DFT results

Within r2SCAN on HSE06 geometries, cobalt at an interstitial site (Coᵢ) in wurtzite GaN (charge +2, spin 3/2, about C3v symmetry, nucleus: Ga with 4 N at 1.84 to 2.09 Å and 1 Co at 2.33 Å, 2.33 Å from the atom with the most spin, mean of 3 alike) (remark: the isotropic part lacks core polarization; in a test radical the isotropic part was over 25% off the all-electron value) is found to have an isotropic ⁶⁹Ga hyperfine coupling a of -16.1 MHz and an axial ⁶⁹Ga hyperfine coupling b (A∥ = a + 2b) of 0.65 MHz.